DFT results

At the r²SCAN level, tetragonal Ce1 O4 Th1 (No. 123) shows a modulus of rigidity (G) of 83 GPa and a Young's modulus (Y) of 218 GPa.
At the r²SCAN+U level, cubic Mg3 Mn1 O4 (No. 221) shows a modulus of rigidity (G) of 110 GPa and a Young's modulus (Y) of 268 GPa.
At the r²SCAN+rVV10 level, Sr3As4O12Cl2 (R-3) shows a modulus of rigidity (G) of 46.8 GPa and a Young's modulus (Y) of 120 GPa.
At the r²SCAN level, MnCo3 (Immm) shows a modulus of rigidity (G) of 111 GPa and a Young's modulus (Y) of 276 GPa.
According to r²SCAN, tetragonal B3 Mn5 (No. 140) has a modulus of rigidity (G) of 167 GPa and a Young's modulus (Y) of 389 GPa.
At the r²SCAN level, tetragonal Cu1 Ga1 Mn2 (No. 139) shows a modulus of rigidity (G) of 47 GPa and a Young's modulus (Y) of 122 GPa.
According to r²SCAN, orthorhombic Fe1 Ge1 Nb1 (No. 62) has a modulus of rigidity (G) of 84 GPa and a Young's modulus (Y) of 216 GPa.
At the r²SCAN level, tetragonal Er1 Ge2 Mn2 (No. 139) shows a modulus of rigidity (G) of 50 GPa and a Young's modulus (Y) of 125 GPa.